## rhombohedral Sn$_{2}$LiNaBr$_{6}$ (R3, No. 146)
r2SCAN results
electron effective mass m*: 0.90 mₑ

## trigonal LuCsS$_{2}$O$_{8}$ (P$\bar{3}$m1, No. 164)
r2SCAN results
electron effective mass m*: 0.67 mₑ

## SnGe3Si2N8 (R-3m)
r2SCAN results
electron effective mass m*: 0.33 mₑ

## Sn2GeSe2S (Cm)
HSE06 results
electron effective mass m*: 0.21 mₑ

## monoclinic ZrS$_{2}$Br$_{2}$ (C2/m, No. 12)
BEEF-vdW results
remark: doubtful
electron effective mass m*: 2.94 mₑ

## rhombohedral ZnNaSeH (R$\bar{3}$m, No. 166)
PBEsol+D3(BJ) results
electron effective mass m*: 0.18 mₑ

## triclinic Hg$_{2}$CuAs$_{2}$O$_{8}$ (P$\bar{1}$, No. 2)
PBEsol results
remark: doubtful: two programs disagree under PBEsol
electron effective mass m*: 0.74 mₑ

## tetragonal AlMg$_{2}$NaS$_{4}$ (I$\bar{4}$2m, No. 121)
PBEsol results
electron effective mass m*: 0.27 mₑ

## monoclinic AlScSi$_{2}$O$_{7}$ (C2, No. 5)
SG4 results
electron effective mass m*: 1.70 mₑ

## monoclinic AlGaB$_{2}$As$_{4}$ (Pm, No. 6)
PBEsol results
remark: doubtful
electron effective mass m*: 0.32 mₑ

## CsRbSn2O3 (R-3m)
PBEsol results
electron effective mass m*: 0.28 mₑ

## rhombohedral Al$_{2}$InSc$_{2}$N$_{5}$ (R$\bar{3}$m, No. 166)
r2SCAN results
electron effective mass m*: 0.47 mₑ

## tetragonal RuRbKS$_{2}$Cl$_{4}$ (I$\bar{4}$m2, No. 119)
r2SCAN results
electron effective mass m*: 1.27 mₑ

## monoclinic AlMnAgTe$_{3}$ (Cm, No. 8)
r2SCAN+rVV10 results
remark: not the ground state; doubtful
electron effective mass m*: 0.52 mₑ

## tetragonal Rb2LiOCl (P4/mmm)
r2SCAN results
electron effective mass m*: 0.43 mₑ

## NaLiSnO3 (C2)
AM05 results
electron effective mass m*: 0.42 mₑ

## orthorhombic Mg$_{2}$SrSi$_{2}$O$_{7}$ (Imm2, No. 44)
r2SCAN results
electron effective mass m*: 0.42 mₑ

## triclinic ScInAu$_{2}$Se$_{3}$S (P1, No. 1)
LDA results
electron effective mass m*: 0.49 mₑ

## monoclinic Bi2STeSe (P2/m)
optB86b-vdW results
remark: doubtful: the gap is so narrow that the bands may be inverted
electron effective mass m*: 0.10 mₑ

## hexagonal PbCsSb (P6$_{3}$mc, No. 186)
r2SCAN results
electron effective mass m*: 0.37 mₑ

## monoclinic CuMgAgSe$_{2}$ (P2/c, No. 13)
r2SCAN results
electron effective mass m*: 0.35 mₑ

## InAl2P3 (Imm2)
PBEsol results
remark: doubtful
electron effective mass m*: 0.33 mₑ

## RbLiTlSb (R3m)
r2SCAN-L results
electron effective mass m*: 0.31 mₑ

## tetragonal CuCs$_{4}$KO$_{2}$Se (P4/mmm, No. 123)
PBEsol results
electron effective mass m*: 0.46 mₑ

## rhombohedral Sc$_{2}$S$_{2}$Se (R$\bar{3}$m, No. 166)
SG4 results
electron effective mass m*: 0.81 mₑ

## CaIn2PbBr6 (R3)
r2SCAN+SOC results
remark: doubtful
electron effective mass m*: 1.46 mₑ

## monoclinic PbIn$_{2}$HgCl$_{4}$ (C2/m, No. 12)
SOGGA results
electron effective mass m*: 0.35 mₑ

## RbH2SeI (Pmma)
PBEsol+SOC results
electron effective mass m*: 0.36 mₑ

## triclinic NbCsOBrCl$_{3}$ (P1, No. 1)
PBEsol results
remark: doubtful
electron effective mass m*: 2.44 mₑ

## rhombohedral Mg$_{4}$HgS$_{2}$Te$_{3}$ (R3m, No. 160)
r2SCAN results
electron effective mass m*: 0.16 mₑ

## rhombohedral SnBa$_{3}$S$_{4}$O (R3m, No. 160)
PBEsol results
electron effective mass m*: 0.50 mₑ

## monoclinic Ac$_{4}$N$_{2}$Te$_{3}$ (C2/m, No. 12)
AM05 results
electron effective mass m*: 0.42 mₑ